- Tl4TeO5 in P-1, #2: G0W0 with the Bethe-Salpeter equation (from r2SCAN) lowest direct exciton energy (G0W0+BSE) 2.62 eV, computed exciton binding energy included in the optical gap 0.23 eV
- NbSr7Si2N9 in P2_1/m, #11: G0W0 with the Wannier-Mott model (from r2SCAN) lowest direct exciton energy (G0W0+BSE) 2.86 eV
- Ba3BO3P in R3m, #160: G0W0 with the Bethe-Salpeter equation (from r2SCAN) lowest direct exciton energy (G0W0+BSE) 2.19 eV, computed exciton binding energy included in the optical gap 0.64 eV
- AlBiO3 in Cm, #8: G0W0 with the Wannier-Mott model (from r2SCAN) lowest direct exciton energy (G0W0+BSE) 3.99 eV
- Y3Cu3Sb4 in I-43d: G0W0 with the Wannier-Mott model (from r2SCAN) lowest direct exciton energy (G0W0+BSE) 0.77 eV
- CaK2P4O12 in I-4, #82: G0W0 with the Bethe-Salpeter equation (from r2SCAN) lowest direct exciton energy (G0W0+BSE) 8.46 eV, computed exciton binding energy included in the optical gap 1.19 eV
- filled ice Ic (H2·H2O) in P4_12_12, #92: G0W0 with the Bethe-Salpeter equation (from r2SCAN) lowest direct exciton energy (G0W0+BSE) 9.13 eV, computed exciton binding energy included in the optical gap 3.03 eV
- Ac3TlK2Se6 in C2/m, #12: G0W0 with the Bethe-Salpeter equation (from r2SCAN) lowest direct exciton energy (G0W0+BSE) 3.57 eV, computed exciton binding energy included in the optical gap 0.26 eV